First-principles data

antipolar Pbca-HfO2 with 12.5% of the host cations replaced by indium and 3.12% of the oxygen sites left vacant to compensate, cell and ions relaxed to zero stress, single Hf28In4O62 SQS cell / DFT (LDA) (remark: not checked against measurements) / shortest lattice parameter of the pseudocubic cell: 4.990 Å / second-longest pseudocubic lattice parameter: 5.003 Å / maximum pseudocubic lattice parameter: 5.187 Å
tetragonal (P42/nmc) ZrO2 doped with 6.25 at.% Ti (cation basis), coherent with the (111) plane of the polar phase at +3% biaxial strain, in its own most stable orientation, one SQS supercell (Zr30Ti2O64) / DFT (r2SCAN) (remark: not checked against measurements; the tetragonal cell is distorted, and is tetragonal only on average) / shortest lattice parameter of the pseudocubic cell: 5.112 Å / second-longest pseudocubic lattice parameter: 5.132 Å / maximum pseudocubic lattice parameter: 5.303 Å
polar orthorhombic (Pca21) Hf0.5Zr0.5O2 with Y on 6.25% of the cation sites and compensating vacancies on 1.56% of the O sites, clamped to the polar phase's (001) plane at -1% biaxial strain, in its own lowest orientation, one quasi-random Hf15Zr15Y2O63 cell / r2SCAN+rVV10 (remark: not checked against measurements) / shortest lattice parameter of the pseudocubic cell: 5.004 Å / second-longest pseudocubic lattice parameter: 5.126 Å / maximum pseudocubic lattice parameter: 5.210 Å
vacancy-compensated Ca-doped Pca2₁ ZrO2, Ca on 3.12% of cation sites and vacancies on 1.56% of O sites, coherent with the (001) plane of the polar phase at -1% biaxial strain, in its own most stable orientation, one SQS supercell (Zr31CaO63) / DFT (LDA) (remark: not checked against measurements) / shortest lattice parameter of the pseudocubic cell: 4.970 Å / second-longest pseudocubic lattice parameter: 5.087 Å / maximum pseudocubic lattice parameter: 5.162 Å